Computed values

r2SCAN+rVV10 gives GaCrS3 [P3c1] (remark: the magnetic order is undecided) a magnetic moment of 0.60 Bohr magnetons per atom.
DFT-r2SCAN predicts that Heusler YAu2In [Fm-3m] has a formation energy per atom of -0.77 eV atom⁻¹.